compound & space group & case & functional & remark & result \\
\hline
GeSiN$_2$O & Cm & - & GGA-PBE & - & average distance from Si to its 4 nearest neighbors 1.724 Å \\
Co$_3$Ge$_2$ & P$\bar{6}$m2 & - & GGA-PBE & - & near-Fermi-level density of states (DOS, window half-width ≈ 0.2 eV) 0.902 states/eV per atom; spin polarization near the Fermi level -32.11 %; largest local spin magnetic moment μ$_{spin}$ 0.909 μ_B \\
Zr$_2$CN(110) slab & P4/mmm & 4.7 Å slab & AM05 & - & electron work function 2.47 eV \\
ordered Mg$_{0.8}$Cd$_{0.2}$S(100) slab & I$\bar{4}$m2 & 8.1 Å slab & PW91 & doubtful: it includes the strain energy of another functional's geometry & surface energy σ 0.59 J/m² \\
Ga$_2$AlAs$_3$(100) slab & I$\bar{4}$m2 & 4.1 Å slab & LAK & - & VBM depth below vacuum 5.63 eV \\
CoPtNi(110) slab & I4mm & 3.7 Å slab & GGA-PBEsol & - & mean nearest-neighbour distance 2.367 Å; film thickness measured between the outermost atomic centers 1.920 Å; minimum nearest-neighbour distance 2.302 Å \\
Sb₂SSeTe & R3m, #160 & isolated sheet, 1 layer & HSE06@PBE & doubtful & VBM depth below vacuum 5.97 eV \\
HgMg$_5$S$_4$Se$_2$ & Cm & - & r2SCAN+D4 & - & electron band mass 0.26 m_e \\
CuPt-ordered Ga2PAs & R3m & - & PET-OMat-S+D3(BJ) (machine-learned potential) & - & average volume per atom 21.5 A^3/atom \\
Hf$_2$Zr$_3$CN$_4$ & R$\bar{3}$m & Ta$_\text{Zr}$ defect (site 1 of 2), 11.1% Ta doping & r²SCAN & - & near-Fermi-level density of states (DOS, window half-width ≈ 0.4 eV) 0.296 states/eV per atom \\
ordered Ti$_{0.5}$Zr$_{0.5}$O$_2$ & P2$_1$ & - & GGA-PBE & doubtful & electron band mass 4.11 m_e \\
PbSnSTe(11$\bar{2}$0) slab & R3m & 8.8 Å slab & PW91 & - & E$_{vac}$ − E$_{CBM}$ 3.67 eV \\